Calculated properties

## rhombohedral KCd$_{2}$Zn$_{2}$As$_{2}$P (R-3m)
r²SCAN results
formation energy: -0.36 eV per atom

## rhombohedral LaMg$_{2}$Au$_{2}$Zn$_{2}$ (R-3m)
r²SCAN results
real part of the dielectric function at 633 nm: -6.0
imaginary part of the dielectric function at 633 nm: 12

## Te2BrCl (C2/m)
r2SCAN+rVV10 results
electron mass parallel to the b-axis: 0.16 m₀
electron effective mass along a: 0.37 m₀
effective electron mass along c*: 9.7 m₀

## monoclinic C$_{13}$H$_{10}$Br$_{2}$N$_{2}$ (C2/c)
r2SCAN+rVV10 results
mean Bader charge on carbon atoms: 0.17 e
mean Bader charge on hydrogen atoms: 0.06 e
mean Bader charge on nitrogen atoms: -1.27 e
mean Bader charge on bromine atoms: -0.14 e

## tetragonal Rb$_{4}$IrO$_{5}$ (I4)
r²SCAN results
E(VB) − E(VB−1) in the spin channel of the valence-band maximum: 0.00 eV

## tetragonal Hf$_{2}$PdCu$_{3}$Al$_{2}$ (P-4m2)
r²SCAN results
absorptive part of the interband relative permittivity at 0.5 eV: 38
absorptive part of the interband relative permittivity at 0.75 eV: 25
absorptive part of the interband relative permittivity at 1 eV: 26
absorptive part of the interband relative permittivity at 1.25 eV: 24
absorptive part of the interband relative permittivity at 1.5 eV: 23
absorptive part of the interband relative permittivity at 2 eV: 15

## orthorhombic GaSeF (Pnnm)
r2SCAN+rVV10 results
first-order pressure coefficient of the electronic gap: -27.3 meV/GPa
calculated band gap volume deformation potential: 0.89 eV
calculated hydrostatic deformation potential of the lowest direct gap (dE/d ln V): 0.89 eV
bulk modulus: 32.6 GPa

## triclinic Gd$_{2}$Ge$_{2}$O$_{7}$ (P1)
r²SCAN results
closest Ge–O contact distance: 1.71 angstrom
closest Gd–O contact distance: 2.22 angstrom

## LiSrScBr6 (P-31c)
r2SCAN+rVV10 results
EFG V$_{zz}$ (Li): 0.00 ×10²¹ V/m²
EFG V$_{zz}$ (Sr): -0.55 ×10²¹ V/m²
Sr-site field-gradient asymmetry parameter: 0.00
unsigned quadrupole coupling constant (QCC) of Sr: 4.07 MHz
highest Sr NQR frequency: 0.678 MHz
EFG V$_{zz}$ (Sc): -0.084 ×10²¹ V/m²

## orthorhombic Cu$_{3}$TiF$_{8}$ (C222)
r2SCAN+U results
V/N: 13.8 Å^3/atom

## trigonal SrGaSn (P3m1)
r²SCAN results
partial DOS of Sr 4d states at E$_{F}$ per eV and Sr atom: 0.47
partial DOS of Ga 4s states at E$_{F}$ per eV and Ga atom: 0.039
partial DOS of Ga 4p states at E$_{F}$ per eV and Ga atom: 0.27
partial DOS of Sn 5s states at E$_{F}$ per eV and Sn atom: 0.013
partial DOS of Sn 5p states at E$_{F}$ per eV and Sn atom: 0.27

## Mg14GaSi (Amm2)
r²SCAN results
EFG V$_{zz}$ (Ga): 5.67 ×10²¹ V/m²
Ga-site field-gradient asymmetry parameter: 0.29
unsigned quadrupole coupling constant (QCC) of Ga: 23.5 MHz
highest Ga NQR frequency: 11.9 MHz
EFG V$_{zz}$ (Si): 0.95 ×10²¹ V/m²
Si-site field-gradient asymmetry parameter: 0.01

## tetragonal YVSn (P4/nmm)
r²SCAN results
per-atom electron population of the occupied Y(4d) states: 2.1
occupied Y 4d band centre relative to E$_{F}$: -1.65 eV
per-atom electron population of the occupied V(3d) states: 3.8
occupied V 3d band centre relative to E$_{F}$: -1.17 eV
per-atom electron population of the occupied Sn(5s) states: 1.3
occupied Sn 5s band centre relative to E$_{F}$: -7.66 eV

## orthorhombic La$_{4}$P$_{3}$O$_{4}$ (Amm2)
r²SCAN results
mean Bader basin volume V$_{Bader}$ of La: 20.5 Å^3
mean Bader basin volume V$_{Bader}$ of P: 29.7 Å^3
mean Bader basin volume V$_{Bader}$ of O: 13.9 Å^3

## orthorhombic Sr$_{2}$AgO$_{3}$ (Immm)
r²SCAN results
V/N: 15.7 Å^3/atom

## orthorhombic Zr$_{3}$MnSi$_{2}$ (Pnma)
r²SCAN results
ρλ along the worst axis: 36.1 ×10⁻¹⁶ Ω m²

## Ca3Bi2Te6 (R-3m)
r2SCAN+rVV10 results
density of states effective mass for electrons: 0.39 m₀
N$_{c}$ at 300 K: 6.2e+18 cm⁻³
E$_{CB2}$ − E$_{CB1}$: 0.04 eV
m$_{h}$: 0.79 m₀
valence band DOS mass: 0.77 m₀
valence-band effective DOS at 300 K: 1.7e+19 cm⁻³

## orthorhombic Na$_{2}$VAs$_{2}$ (Ibam)
r2SCAN shifted to the HSE06 gap results
static refractive index n(0): 3.31
electronic part of the relative permittivity (ε$_{el}$): 11.0
real part of the complex refractive index at 589 nm: 2.90
Δn(λ → ∞): 2.000
double refraction for 589 nm light: 0.193
lowest photon energy with direct absorption coefficient α$_{dir}$ ≥ 1 μm⁻¹: 0.97 eV

## monoclinic Rb$_{3}$Ba$_{2}$NpS$_{6}$ (C2/m)
HSE06 results
calculated bandgap energy: 1.80 eV

## K2Sc2ZrS6 (C2/m)
r2SCAN+rVV10 results
modulus of rigidity (G): 28.7 GPa
Young's modulus: 71.1 GPa
Poisson's ratio: 0.24
ρ$_{calc}$: 2.79 g/cm³
bulk modulus: 43.9 GPa
elastic anisotropy (universal index): 0.87

## LaZn9Ga3 (C2/m)
r²SCAN results
density of states at the Fermi energy: 0.24 per eV per atom

## trigonal Ni$_{2}$ZnAl$_{2}$ (P-3m1)
r²SCAN results
closest Ni–Zn contact distance: 2.43 angstrom
closest Ni–Al contact distance: 2.44 angstrom

## Ca2MgRh4Ge3 (P-4m2)
r²SCAN results
closest Rh–Ge contact distance: 2.44 angstrom
closest Mg–Rh contact distance: 2.55 angstrom
closest Ca–Rh contact distance: 3.17 angstrom

## Sc6Ni2Ag (Immm)
r²SCAN results
net spin moment: 0.00 μB per atom

## tetragonal AgCu$_{2}$VSe$_{4}$ (P-42m)
r²SCAN results
energy separation ΔE to the next valence band: 0.00 eV

## triclinic NH$_{4}$Te$_{2}$·NH$_{3}$ (P1)
r2SCAN+rVV10 results
absorptive part of the interband relative permittivity at 3 eV: 2.1
absorptive part of the interband relative permittivity at 5 eV: 2.7

## tetragonal Y$_{2}$ScGa$_{2}$ (P4/mbm)
r²SCAN results
absorption cross section per unit volume of a small sphere in water from 400 to 700 nm: 24 μm²/μm³
absorption cross section per unit volume of a small sphere in water from 700 to 1350 nm: 5.1 μm²/μm³

## trigonal BaSr$_{2}$Po$_{3}$ (P-3m1)
r2SCAN+rVV10 results
calculated direct gap E$_{g}$^dir: 2.36 eV
calculated SOC-corrected band gap: 1.05 eV

## Sr3SbI3 (Pm-3m)
HSE06 results
calculated bandgap energy: 1.93 eV

## orthorhombic Bi$_{24}$O$_{33}$(AsO$_{4}$)$_{2}$ (P222)
r²SCAN results
energy above the convex hull: 3 meV/atom
cohesive energy of the solid: 3.97 eV per atom
ρ$_{calc}$: 8.87 g/cm³
formation enthalpy with spin-orbit coupling: -1.175 eV per atom

## CsKCa2Bi2 (P4mm)
r2SCAN+rVV10 shifted to the HSE06 gap results
calculated optical absorption onset relative to E$_{g}$: 0.23 eV
lowest photon energy with direct absorption coefficient α$_{dir}$ ≥ 10 μm⁻¹: 2.30 eV
absorption coefficient at 589 nm from direct transitions: 4.9 per μm
ideal solar cell efficiency for a 0.5 μm thick absorber with direct absorption only: 24.4 %

## KBe2(BO3)F2 (R32)
r²SCAN results
per-atom electron population of the occupied F(2p) states: 5.7
VBM-referenced center of mass of the occupied F 2p partial DOS: -1.74 eV